When Au(Ge) in Ge is calculated with DD-RSH-CAM, the d_min(Au–Ge), q = +1 is 2.44 Å, the gold displacement from the lattice site in the +1 charge state is 0.14 Å, the d_min(Au–Ge), q = 0 is 2.43 Å, the gold displacement from the lattice site in the 0 charge state is 0.10 Å, the d_min(Au–Ge), q = -1 is 2.42 Å and the gold displacement from the lattice site in the -1 charge state is 0.03 Å.

When a single Cu adatom on Mo(110) with Ta in a quarter of its top layer is calculated with DFT (PBEsol) (remark: the same calculation in r2SCAN+rVV10 missed its lab check on metal adatoms; the added element's arrangement is assumed), the atomic adsorption energy with respect to the isolated atom (negative means binding) is -3.828 eV.